DFT results

formula & space group & case & theory & remark & result \\
\hline
orthorhombic Th$_3$Au & No. 63 & - & r2SCAN+rVV10 & - & shear modulus 27 GPa; Young's modulus 71 GPa \\
RbMg4P3 & P4/mmm & - & Boltzmann equation in r2SCAN+rVV10 & - & share of the lattice thermal conductivity that is tunnelling between modes at 300 K by the Boltzmann equation in r2SCAN 3.89 %; ratio of the best direction's lattice thermal conductivity to the worst's at 300 K by the Boltzmann equation in r2SCAN 4.54; lattice thermal conductivity in its worst direction at 300 K by the Boltzmann equation in r2SCAN 0.91 W/(m K); mean width of the phonons, as a share of their frequency, at 300 K by the Boltzmann equation in r2SCAN 1.93 %; mean lattice thermal conductivity at 300 K by the Boltzmann equation in r2SCAN 3.05 W/(m K) \\
Ba4Cu2Sc2O9 & Fmmm & - & Boltzmann equation in r2SCAN+U & without scattering by spins & ratio of the best direction's lattice thermal conductivity to the worst's at 300 K by the Boltzmann equation in r2SCAN+U 1.23; lattice thermal conductivity in its worst direction at 300 K by the Boltzmann equation in r2SCAN+U 2.79 W/(m K); mean lattice thermal conductivity at 300 K by the Boltzmann equation in r2SCAN+U 3.21 W/(m K); mean lattice thermal conductivity in r2SCAN+U at 300 K in grains of 50 nm 2.3 W/(m K) \\
trigonal CdInAsS & No. 156 & - & r2SCAN+rVV10 & - & shear modulus 22 GPa; Young's modulus 59 GPa \\
orthorhombic Sc$_2$Ni$_3$B$_6$ & No. 65 & - & r²SCAN & - & shear modulus 149 GPa; Young's modulus 363 GPa \\
Y2Zr2N3 & R-3m & spin-orbit: if heavy & anisotropic Eliashberg theory in r2SCAN & - & superconducting temperature by anisotropic Eliashberg theory in r2SCAN, with any correction for spin-orbit coupling 6.1 K \\
orthorhombic AgCdGaTe$_3$ & No. 20 & (510) slab & r2SCAN+rVV10 & perhaps lowered by a distortion & surface energy 0.42 J/m² \\
orthorhombic SrNb$_2$O$_4$ & No. 57 & - & r2SCANh & - & static dielectric constant 11.4 \\